Calculated properties

HSE06 hybrid DFT gives Mo₅S₂Se₆Te₂ (space group P3m1, no. 156) a computed band-gap energy of 0.00 eV.
vdW-DF2 predicts that BaV₂PdO₈ (space group P3̄, no. 147) has a computed band-gap energy of 1.55 eV.
DD-RSH-CAM predicts that wurtzite zinc sulphide has a computed band-gap energy of 4.02 eV. When ZnS (P63mc) is measured, the band gap is 3.91 eV (2H, 2 K, gap at Gamma).
vdW-DF-cx gives MgY₄Se₇ (space group Cm, no. 8) ([010] axis strained uniaxially by +2%) a computed band-gap energy of 0.67 eV.
DD-r2SCANH gives Na₂TaBiO₆ (space group R3, no. 146) a computed band-gap energy of 3.30 eV.
HSE12s gives TiCuGaAl (space group Pmmm) (on the lattice of HfCuGaAl) a computed band-gap energy of 0.00 eV.
r2SCANh predicts that CsLiSO4 (space group F-43m) (on the lattice of CsLiSeO4) has a computed band-gap energy of 6.44 eV.
DSH predicts that Ba3CaO4 (space group Cmmm) has a computed band-gap energy of 4.56 eV.
HSE06 hybrid DFT gives Y₂Cu₂Zn (space group Immm, no. 71) a computed band-gap energy of 0.00 eV.
HSE06 hybrid DFT predicts that Sn3GeO8 (space group P-4m2) (at 2.5 GPa) has a computed band-gap energy of 2.96 eV.
M06-HF gives chalcopyrite-type zinc tin phosphide a computed band-gap energy of 5.83 eV. Experiment gives it a band gap of 1.45 eV (298 K).
HSE06 hybrid DFT gives Ru₄SnN₂O (space group P6̄m2, no. 187) a computed band-gap energy of 0.00 eV.